Computed values

At the PBEsol on HSE06 bands with spin–orbit coupling level, zincblende MgSe (F4̄3m) (+3% isotropic strain within the (110) plane) shows a directionally averaged electron mobility at 300 K of 292.8 cm² V⁻¹ s⁻¹, an average electron mobility in the strained plane at 300 K of 300.8 cm² V⁻¹ s⁻¹, a μn (300 K, normal to strain plane) of 276.7 cm² V⁻¹ s⁻¹, a directionally averaged hole mobility at 300 K of 25.67 cm² V⁻¹ s⁻¹, a mean mobility of holes parallel to the strained plane at 300 K of 11.36 cm² V⁻¹ s⁻¹ and a μh (300 K, perpendicular to the strained plane) of 54.28 cm² V⁻¹ s⁻¹.

According to PBEsol on HSE06 bands with spin–orbit coupling, tetragonal PtS ([110]–[001] shear strain: +2.25%) has a directionally averaged electron mobility at 300 K of 387.2 cm² V⁻¹ s⁻¹.

At the PBEsol on HSE06 bands with spin–orbit coupling level, MgZnSeTe (R3m) (+1.6% biaxial strain in the (0001) plane) (remark: doubtful) shows a directionally averaged electron mobility at 300 K of 564.5 cm² V⁻¹ s⁻¹, an average electron mobility in the strained plane at 300 K of 581.4 cm² V⁻¹ s⁻¹, a μn (300 K, normal to strain plane) of 530.9 cm² V⁻¹ s⁻¹, a directionally averaged hole mobility at 300 K of 96.55 cm² V⁻¹ s⁻¹, a mean mobility of holes parallel to the strained plane at 300 K of 138.1 cm² V⁻¹ s⁻¹ and a μh (300 K, perpendicular to the strained plane) of 13.50 cm² V⁻¹ s⁻¹.

According to PBEsol on HSE06 bands with spin–orbit coupling, AlGaB₂N₄ (Cm) has a directionally averaged electron mobility at 300 K of 59.96 cm² V⁻¹ s⁻¹, an average electron mobility in the strained plane at 300 K of 74.89 cm² V⁻¹ s⁻¹, a μn (300 K, normal to strain plane) of 30.11 cm² V⁻¹ s⁻¹, a directionally averaged hole mobility at 300 K of 68.23 cm² V⁻¹ s⁻¹, a mean mobility of holes parallel to the strained plane at 300 K of 85.98 cm² V⁻¹ s⁻¹ and a μh (300 K, perpendicular to the strained plane) of 32.73 cm² V⁻¹ s⁻¹.

At the PBEsol on HSE06 bands with spin–orbit coupling level, BaBeAsH (P3m1) shows a directionally averaged electron mobility at 300 K of 40.26 cm² V⁻¹ s⁻¹, an electron mobility perpendicular to the c axis at 300 K of 45.65 cm² V⁻¹ s⁻¹, a c-axis electron mobility at 300 K of 29.48 cm² V⁻¹ s⁻¹ and a hole mobility along the c axis at 300 K of 26.24 cm² V⁻¹ s⁻¹.

According to PBEsol on HSE06 bands with spin–orbit coupling, zincblende SiGe (uniaxial strain ε = +0.5% along [110]) has a directionally averaged electron mobility at 300 K of 1028 cm² V⁻¹ s⁻¹, a μe along the stress axis at 300 K of 1422 cm² V⁻¹ s⁻¹, a μn (⊥ stress, avg., 300 K) of 830.1 cm² V⁻¹ s⁻¹, a directionally averaged hole mobility at 300 K of 1736 cm² V⁻¹ s⁻¹, a hole mobility along the stress direction at 300 K of 1142 cm² V⁻¹ s⁻¹ and a mean hole mobility transverse to the applied stress at 300 K of 2033 cm² V⁻¹ s⁻¹.

According to PBEsol on HSE06 bands with spin–orbit coupling, ZnSnS₂ (R3m) has a directionally averaged electron mobility at 300 K of 22.72 cm² V⁻¹ s⁻¹, an electron mobility perpendicular to the c axis at 300 K of 28.97 cm² V⁻¹ s⁻¹, a c-axis electron mobility at 300 K of 10.22 cm² V⁻¹ s⁻¹, an average electron mobility in the strained plane at 300 K of 28.97 cm² V⁻¹ s⁻¹, a μn (300 K, normal to strain plane) of 10.22 cm² V⁻¹ s⁻¹ and a directionally averaged hole mobility at 300 K of 36.94 cm² V⁻¹ s⁻¹.

According to PBEsol on HSE06 bands with spin–orbit coupling, BaGeS₂ (Pm) has a directionally averaged electron mobility at 300 K of 34.52 cm² V⁻¹ s⁻¹.